Calculations on Mo(CO)6 adsorption on diamond(100)-(2 × 1) with both dimer atoms each bearing one H (molecular adsorbate, areal density 0.99 nm⁻²) with RPBE-D3//r2SCAN+rVV10 (remark: not checked against measurements) yield an adsorption energy (negative if bound) of -0.37 eV.